Simulation summary

F on O's site in amorphous In-Zn oxide (In:Zn = 1:2); HISS (remark: a learned potential made the glass; not checked against measurements; some sites trap no further electrons; some of its traps are shallow in r2SCAN, and may ionise in a larger cell); standard deviation over sites of the transition level (+1/-1): 0.46 eV
vacuum-separated ZrO2 (011) slab containing 8 cation planes and constructed from the non-centrosymmetric orthorhombic structure (space group Pca2_1), polar direction c, 38 Å² surface cell with 2 F⁻ attached to the positive face and 2 O exchanged for F on the negative face; r²SCAN+rVV10 (remark: not checked against measurements; it may have no barrier to the lower form; only metastable); vacuum level at the polarization's positive face minus that at its negative face: 0.30 eV
hexagonal MoS2 in P6_3/mmc, no. 194, 2H, uniaxial tensile stress along [2-1-10]; r²SCAN+rVV10; volume change (at 15% tensile strain): 6.3 %
Si, O interstitial paired with a substitutional Te atom, charge +1, Cs symmetry, local vibrational mode: the highest of 2, an asymmetric Si-O-Si stretch; r²SCAN; harmonic wavenumber: 1134 cm-1; harmonic wavenumber (64-site cell, one k-point): 1129 cm-1; harmonic wavenumber (¹⁸O in place of ¹⁶O at the defect's O): 1083 cm-1
HCHO adsorbed on Mo/N-terminated β-Mo2N(001); rev-vdW-DF2; shortest bond from adsorbate C to surface Mo: 2.25 Å; shortest bond from adsorbate H to surface Mo: 2.10 Å; shortest bond from adsorbate O to surface Mo: 2.15 Å; longest C-H bond length within the adsorbate: 1.16 Å; C-O bond length within the adsorbate: 1.41 Å
Zn at the Cu/TiN coincidence phase boundary with (111) planes facing each other and Ti-terminated TiN, solute coverage 1 atom per 0.66 nm², 4:3 coincidence cell, 30° rotation, TiN strained -2.4% and -2.4%; r²SCAN (remark: this method missed its lab check; an idealized interface, with no sites tried inside the TiN; the conductor would break within itself first); Rice-Wang change in the work of separation per solute atom (negative if embrittling) (solute on the TiN fracture surface): 0.17 eV; change in the work of separation per area (solute on the TiN fracture surface): 0.04 J/m²
bare (110) face of molybdenum, full inhibitor layer of HCOOH (bound by HCOOH → CHO2* + ½ H2), 1.54 nm² supercell, coverage of 7.2 molecules/nm²; r²SCAN+rVV10 (remark: the full layer is bonded otherwise than a lone molecule); work function: 3.23 eV
GaCl3 adsorbed on hydroxylated α-cristobalite SiO2(101) with 4.9 single Si–OH groups per nm², not dissociated, surface concentration 0.61E14 cm-2; r²SCAN+rVV10; net Bader charge on the adsorbate: -0.05 e; vacuum level shift on adsorption: 0.46 eV
1T-PtSe2 (monolayer, free-standing), defect: Cl adatom; r²SCAN+rVV10; most stable charge with Fermi level in mid gap: 0.00 e
AbA-BaB-stacked bilayer of Janus H-MoSTe (Te-Mo-S, bottom to top) on MoSe2, stacking listed bottom to top, anions in uppercase, layers strained to a common in-plane lattice constant; rev-vdW-DF2 (remark: not checked against measurements); valence band maximum relative to the vacuum above: -6.162 eV; conduction band minimum relative to the vacuum above: -5.422 eV
amorphous InGaZnO4 bearing 6.9 OH groups per square nanometer, surface O atom (bonded to H and Ga, and to Si of the adsorbate; 1.1 Å below the adsorbate-free surface's top heavy atom) beside intact adsorbed SiH(NMe2)3, surface concentration Γ = 0.86 nm⁻²; r²SCAN on r²SCAN+rVV10 geometries (remark: one small patch, and a learned potential made the glass; the surface is metastable, as it has a lower form; at best metastable, as a reacted form is lower); Bader charge of O (ground state): -1.38 e; Bader charge of O (with the core hole, counting its charge): -1.05 e
amorphous Si3N4 with 4.3 NH2 and 4.3 NH per 100 Å² of surface, reaction N-H* + WOCl4 → N-WCl4(OH)*, 1.16 nm² periodic slab model; r²SCAN+rVV10 (remark: not checked against measurements; its edge-sharing tetrahedra may be unusually reactive; one patch of a glass that a learned potential made; other bonds change too; the slab has a lower form); reaction energy (from the separated reactants to the adsorbed products, with the surface annealed): -1.55 eV
dangling bond on twofold Al-coordinated O with H added near the interface between amorphous Al2O3 and a MoS2 monolayer, depth in a-Al2O3 = 1.7 Å, relative to interface 1; HSE06+D3(BJ) (remark: one site in one model; shallow levels aren't counted; a lower structure may be missing); stable charge across the gap of monolayer MoS2: 0.00 e
orthorhombic Mo2OsB2 in Pnnm, no. 58, r²SCAN meta-GGA geometry, axes labelled b, a, c from longest to shortest; r²SCAN + Boltzmann transport with a constant mean free path (remark: this method missed its lab check; the bands' parts of the mean Hall coefficient nearly cancel, so unequal scattering could change even its sign); apparent carrier density from the size of the mean Hall coefficient at 295 K: 7.83 ×10²² cm⁻³; Hall mobility at 295 K per nm of mean free path: 0.641 cm²/(V s)
wurtzite AlN with Ga on 66.7% of the cation sites, stress-free, one quasi-random Ga32Al16N48 cell; HSE06 (remark: the same calculation in r2SCAN+rVV10 missed its lab check); optical permittivity perpendicular to c: 4.74; optical permittivity along c: 4.88
N on O's site in amorphous In-Ga-Zn oxide (In:Ga:Zn = 2:2:1), at an O site originally bonded to Ga at 1.86 Å, Ga at 1.92 Å, In at 2.17 Å; HSE06 (relaxed in HSE06) (remark: a learned potential made the glass; not checked against measurements, and a related check on crystals missed; one site in one model); transition level below conduction band (+1/0): 1.21 eV; transition level below conduction band (0/-1): 1.05 eV; transition level above valence band (+1/-1): 1.44 eV; transition level above valence band (+1/0): 1.36 eV; transition level above valence band (0/-1): 1.52 eV
amorphous HfO2 surface bearing 6.7 OH groups per nm², reaction O-H* + Hf(OtBu)4 → O-Hf(OtBu)3* + tBuOH (Hf(OtBu)4 = tetrakis(tert-butoxo)hafnium), 2.39 nm² periodic slab model; rev-vdW-DF2//r²SCAN+rVV10 (remark: r2SCAN+rVV10 missed its lab check on barriers; one patch of a glass that a learned potential made); activation barrier (from the adsorbed state): 0.34 eV; transition-state energy (relative to the separated reactants): -1.50 eV
one Rh atom on an ideal, vacancy-free GaSe ML membrane (freestanding); HSE06+rVV10 on r²SCAN+rVV10 geometries (remark: the same calculation in r2SCAN+rVV10 missed its lab check); binding energy (at its deepest site, against the free atom, positive if bound): 4.80 eV; energy relative to the free atom (at the transition state for passing through): -2.40 eV
gas-phase dissociative electron attachment e⁻ + GaCl2(NEtMe) → GaCl2⁻ + NEtMe; r²SCAN-D4//ωB97X-D3(BJ) (remark: not checked against measurements); thermochemical threshold energy at 0 K: -0.07 eV
B + Cu system (two neutral atoms in free space), lowest-energy state found, with respect to the isolated atoms; scalar-relativistic Hartree-Fock (remark: not checked against measurements); interaction energy (1.4 Å apart): 3.229 eV; interaction energy (1.5 Å apart): 1.800 eV; interaction energy (1.6 Å apart): 0.844 eV
single As-for-Nb substitution 3.3 Å under the terminating Si plane of NbSi2(10-12); BEEF-vdW on rescaled rev-vdW-DF2 geometries (remark: the same calculation in rev-vdW-DF2 missed its lab check on pure metals; metastable, as a structure with a displaced host atom lies lower); substitution energy (As taken from gaseous AsH3 minus 3/2 H2, Nb returned to solid Nb): 3.36 eV
Ta(NH2)I2* + H* → Ta(NH2)I* + HI* on the N-terminated ε-TaN(10-11) surface; optB88-vdW//rev-vdW-DF2 (remark: the same calculation in rev-vdW-DF2 missed its lab check; a much lower path may exist; no saddle, and the path may rise further); energy of the proposed path's top above the separately adsorbed reactants: 2.99 eV
F⁻ attack on a Ge(OH)3-OGe(OH)3 cluster representing GeO2 with Ge–O bond rupture in aqueous medium, 3 additional explicit H₂O, etchant at 1 mol L⁻¹, associative reaction path; ωB97M-V/SMD//B3LYP-D4 (remark: this method missed its lab check); gas-phase electronic part of the Gibbs energy barrier at 25 °C: 32.4 kJ/mol; continuum solvation part of the Gibbs energy barrier at 25 °C: 19.7 kJ/mol; zero-point part of the Gibbs energy barrier at 25 °C: 1.0 kJ/mol; thermal enthalpy part of the Gibbs energy barrier at 25 °C: -4.8 kJ/mol; entropic (-TΔS) part of the Gibbs energy barrier at 25 °C: 11.6 kJ/mol
amorphous 1:3:2 indium-gallium-zinc oxide, Zn atom (bonded to 5 O; 3.87 Å from the defect) at an O vacancy holding one H (charge -1; as H on metal; the missing O was bonded to 2 In and 1 Ga; nearest metals Ga at 1.8 Å, In at 1.8 Å, In at 2.0 Å, Ga at 3.2 Å and Ga at 3.2 Å); HSE06 on r²SCAN geometries (remark: such values missed their lab check; a learned potential made the glass; it may ionize in a larger cell; metals trap two of the electrons, and in HSE06 such forms are almost never as stable as charge +1); quadrupole coupling C_Q of ⁶⁷Zn: -15.6 MHz
Ga on As's site near the interface of pseudomorphic Al0.25Ga0.75As on GaAs(001), 4.9 Å into the Al0.25Ga0.75As from interface 1, at a site bonded to 1 Al + 3 Ga, Fermi level at the VBM of GaAs, against α-Ga and grey As; HSE06 (remark: one site in one model; not converged with the cell's size; a hybrid's energy for a metal is a doubtful reference; not checked against measurements); formation energy (charge +2): 3.12 eV
the reaction cyclo[CH(SiCl3)CHCHCHCH]* → cyclo[CH(SiCl2)CHCHCHCH]* + Cl* on Ni-terminated δ-Ni2Si(100) (axes b < a < c); rev-vdW-DF2 (remark: not checked against measurements); reaction energy (each species adsorbed separately): -1.19 eV
cubic Mo3Si in Pm-3n, no. 223, (210) surface, outer planes as cut: Mo4Si/Mo/Si/Mo at depths of 0.0/0.5/1.1/1.6 Å; r²SCAN+rVV10//rev-vdW-DF2 (remark: not checked against measurements); work function: 4.56 eV
GaN, Zr substituting for Ga, charge +1, atom: Ga with 4 N at 1.93 to 1.97 Å, 3.3 Å from the defect; PBEsol ΔSCF on r²SCAN geometries (remark: such values missed their lab check, which had only other elements); core-level Ga 2p binding-energy shift (relative to the perfect crystal): 0.44 eV
the gas-phase dissociative electron attachment e⁻ + MoCpCl(CO) → MoCp(CO)⁻ + Cl; ωB97M-V//ωB97X-D3(BJ) (remark: not checked against measurements; a ground state's spin is unsure); thermochemical threshold energy at 0 K: 3.76 eV
amorphous In-Ga-Zn oxide (In:Ga:Zn = 1:3:6), Zn atom (bonded to 4 O; 2.46 Å from the defect) at interstitial H (charge +1; as a hydroxyl; nearest metals Zn at 2.4 Å, Zn at 2.5 Å, Zn at 2.7 Å, Ga at 2.9 Å and In at 2.9 Å); r²SCAN (remark: not checked against measurements; a learned potential made the glass; without the cell's charged background, about 0.2 eV higher per unit of positive charge; with the core hole its sign may differ); initial-state Zn 1s binding-energy shift (relative to its element's mean in the defect-free film): 0.05 eV; initial-state Zn 1s binding-energy shift (relative to the same atom without the defect): 0.42 eV
RhH(PF3)4(a) → RhH(PF3)3(a) + PF3(a) on the rhodium (111) surface; rev-vdW-DF2 (remark: this method missed its lab check; an adsorbed state has a lower form, perhaps behind a barrier; no saddle was found on the path); energy of the proposed path's top above the adsorbed reactant: 0.00 eV
substitutional N at the O site in amorphous In2O3, O site, first coordination shell in the undefected structure: 3 In at 2.09, 2.10, 2.17 Å; r²SCAN (remark: a learned potential made the glass; not checked against measurements, and a related check on crystals missed; one site in one model; in a larger cell the conduction band may take its electrons); transition level above valence band (+1/-1): 0.72 eV